The reaction O-SiH2I* + N2O → O-SiHI(OH)* + N2 (oxidant's insertion; following O-H* + SiH2I2 → O-SiH2I* + HI; the grafted Si is bonded to one O of the surface) on α-cristobalite SiO2(101) surface with 4.9 single silanol groups/nm² (cell area 1.63 nm²) was studied in transition-state theory on HSE06-D3(BJ)//r²SCAN+rVV10 (remark: not checked against measurements), where its log10(kf/s⁻¹) at 300 °C starting from the adsorbed pre-reaction complex equals -4.8 and its log10(kf/s⁻¹) at 400 °C starting from the adsorbed pre-reaction complex equals -2.2.